Q: What does r2SCAN with HSE06's shift give for amorphous hafnium zirconium lanthanum oxide (Hf0.5Zr0.28La0.22O1.89) (remark: a learned potential made the glass)?
A: The calculated Eg (Tauc) is 5.252 eV and the refractive index at 633 nm is 2.092.